| Compound | Space group | Case | Functional | Remark | Result | measured |
|---|---|---|---|---|---|---|
| Nb2SSeTe2 | P3m1 | P3m1 site ordering, fraction of unlike pairs = 27% | r²SCAN+D3(BJ) | - | electronic density of states near the Fermi level (within about 0.4 eV) 0.765 states/eV per atom; E − E(P3m1 order, 8% unlike pairs) 11.68 meV atom⁻¹ | - |
| SrCu2O3 | Pmmn | P = 10 GPa | PBEsol | - | electronic density of states near the Fermi level (within about 0.4 eV) 0.295 states/eV per atom | - |
| Ca2CoNi3 | C2/m | +1.2% uniaxial strain along [010] | r2SCAN | - | electronic density of states near the Fermi level (within about 0.4 eV) 0.729 states/eV per atom; largest atomic spin magnetic moment 1.793 Bohr magnetons; elastic strain energy 0.734 meV atom⁻¹; uniaxial stress σ (positive in tension) 1.235 GPa | - |
| MnTl12 | Im-3 | - | LDA | - | electronic density of states near the Fermi level (within about 0.4 eV) 0.588 states/eV per atom; electron spin polarization in an energy window around EF -17.10 %; largest atomic spin magnetic moment 3.850 Bohr magnetons | - |
| Sc7Ni2Te2 | Imm2 | +1.5% axial strain in the [100] direction | LDA | - | electronic density of states near the Fermi level (within about 0.4 eV) 1.001 states/eV per atom | - |
| V6WPd | Cmmm | - | SOGGA | - | electronic density of states near the Fermi level (within about 0.4 eV) 0.915 states/eV per atom | - |
| Y3InN2 | P63/mmc | at 16 GPa | revTPSS | - | electronic density of states near the Fermi level (within about 0.4 eV) 0.399 states/eV per atom | - |
| MnCu2Sn | I4/mmm | - | PBEsol | not the ground state | electronic density of states near the Fermi level (within about 0.4 eV) 0.469 states/eV per atom; largest atomic spin magnetic moment 3.358 Bohr magnetons; MAE (positive for easy axis) 0.056 meV atom⁻¹; MCA energy density (+ easy axis, − easy plane) 0.625 MJ/m³; orbital magnetic moment of the most magnetic element 0.025 Bohr magnetons | MnCu2Sn (Heusler, Fm-3m): ordered moment = 4.1 μB (for Mn) |
| Si9C7 | P3m1 | P = 8 GPa | GFN1-xTB (tight binding) | - | electronic density of states near the Fermi level (within about 0.4 eV) 0.190 states/eV per atom | - |
| NaLuTe2 | P-6m2 | - | r2SCAN | - | electronic density of states near the Fermi level (within about 0.4 eV) 0.408 states/eV per atom; configurational energy (P63/mmc ordering taken as zero) 297.6 meV atom⁻¹ | - |
| ZrSnSi4CGe5 | R3 | - | PBEsol | - | electronic density of states near the Fermi level (within about 0.4 eV) 0.468 states/eV per atom | - |
| Nb2CoAl4 | Cm | spin-paired calculation | AM05 | - | electronic density of states near the Fermi level (within about 0.4 eV) 0.618 states/eV per atom | - |
| Ir5Ni2Si2Ge2 | P3m1 | using the Co5Ni2Si2Ge2 cell parameters | r2SCAN | - | electronic density of states near the Fermi level (within about 0.4 eV) 0.524 states/eV per atom | - |
| NbTa3Co7Cu | P3m1 | +1.5% shear strain between [1-100] and [0001] | r2SCAN | - | electronic density of states near the Fermi level (within about 0.4 eV) 1.071 states/eV per atom; electron spin polarization in an energy window around EF -1.58 %; largest atomic spin magnetic moment 1.480 Bohr magnetons | - |
| ScFeSb | P63mc | spins ferromagnetic | LDA | - | electronic density of states near the Fermi level (within about 0.4 eV) 1.097 states/eV per atom; electron spin polarization in an energy window around EF -42.15 %; largest atomic spin magnetic moment 1.350 Bohr magnetons | - |
| VMo3S7Se | Cm | -1% axial strain in the [001] direction | rVV10 | - | electronic density of states near the Fermi level (within about 0.4 eV) 0.341 states/eV per atom; elastic strain energy 1.041 meV atom⁻¹; uniaxial stress σ (positive in tension) -1.799 GPa | - |